DFT results

compound; space group; system; experiment; functional; remark; result
CoPtPdNi5; P4/mmm; -; -; PBEsol; doubtful; "E_MCA (positive: easy axis, negative: easy plane) -0.040 meV atom⁻¹; volumetric magnetocrystalline anisotropy Kmc (positive for easy axis, negative for easy plane) -0.555 MJ/m³"
Mn2FePtPd2; P4mm; -; -; PBEsol; "not the ground state; doubtful"; E_MCA (positive: easy axis, negative: easy plane) 0.485 meV atom⁻¹
Pt5NiAs; P4/mmm; -; -; PBEsol; doubtful; "E_MCA (positive: easy axis, negative: easy plane) -0.390 meV atom⁻¹; volumetric magnetocrystalline anisotropy Kmc (positive for easy axis, negative for easy plane) -4.109 MJ/m³"
FeAu2In; Pmmm; -; -; LDA; doubtful; E_MCA (positive: easy axis, negative: easy plane) 0.249 meV atom⁻¹
FeIr2Rh; I-4m2; -; -; PBEsol; doubtful; "E_MCA (positive: easy axis, negative: easy plane) -1.924 meV atom⁻¹; volumetric magnetocrystalline anisotropy Kmc (positive for easy axis, negative for easy plane) -23.22 MJ/m³"
Rh5Fe; P4/mmm; pressurized to 5 GPa; -; PBEsol; "not the ground state; doubtful"; "E_MCA (positive: easy axis, negative: easy plane) -0.029 meV atom⁻¹; volumetric magnetocrystalline anisotropy Kmc (positive for easy axis, negative for easy plane) -0.356 MJ/m³"
CrPt6Pb; P4/mmm; -; -; PBEsol; doubtful; "E_MCA (positive: easy axis, negative: easy plane) 0.534 meV atom⁻¹; volumetric magnetocrystalline anisotropy Kmc (positive for easy axis, negative for easy plane) 5.463 MJ/m³"
CoPt5; P4/mmm; -; -; LDA; doubtful; "E_MCA (positive: easy axis, negative: easy plane) 0.161 meV atom⁻¹; volumetric magnetocrystalline anisotropy Kmc (positive for easy axis, negative for easy plane) 1.801 MJ/m³"
Co5Pt4Ni; Pmmm; -; -; PBEsol; doubtful; E_MCA (positive: easy axis, negative: easy plane) 0.069 meV atom⁻¹
Co4Pt5Cu; P4/mmm; biaxial ε∥ = +3%, (001) plane; -; PBEsol; doubtful; "E_MCA (positive: easy axis, negative: easy plane) 0.081 meV atom⁻¹; volumetric magnetocrystalline anisotropy Kmc (positive for easy axis, negative for easy plane) 0.972 MJ/m³"
TaMnIrNi; Pmmm; -; -; LDA; doubtful; "E_MCA (positive: easy axis, negative: easy plane) -0.206 meV atom⁻¹; volumetric magnetocrystalline anisotropy Kmc (positive for easy axis, negative for easy plane) -2.592 MJ/m³; element-resolved orbital moment for the most magnetic element 0.023 Bohr magnetons"
NbCoSe2; P-4m2; biaxial ε∥ = +1.2%, (001) plane; -; rVV10; doubtful; E_MCA (positive: easy axis, negative: easy plane) -0.044 meV atom⁻¹
Pt3Ni4Cu; I4/mmm; at 5 GPa; -; PBEsol; doubtful; "E_MCA (positive: easy axis, negative: easy plane) 0.555 meV atom⁻¹; volumetric magnetocrystalline anisotropy Kmc (positive for easy axis, negative for easy plane) 7.322 MJ/m³"
CoPt; P-3m1; biaxial ε∥ = -0.5%, (0001) plane; unstrained CoPt (L1_0, P4/mmm): magnetic anisotropy constant 4.9 MJ/m³ (298 K); LDA; doubtful; "E_MCA (positive: easy axis, negative: easy plane) 0.128 meV atom⁻¹; volumetric magnetocrystalline anisotropy Kmc (positive for easy axis, negative for easy plane) 1.584 MJ/m³"
VMnIrNi; Pmmm; -; -; LDA; doubtful; "E_MCA (positive: easy axis, negative: easy plane) -0.042 meV atom⁻¹; volumetric magnetocrystalline anisotropy Kmc (positive for easy axis, negative for easy plane) -0.577 MJ/m³"
CoPt2Pd; P4/mmm; in the unit cell of CoPt2Ni; -; WC; doubtful; "E_MCA (positive: easy axis, negative: easy plane) 1.153 meV atom⁻¹; volumetric magnetocrystalline anisotropy Kmc (positive for easy axis, negative for easy plane) 14.19 MJ/m³"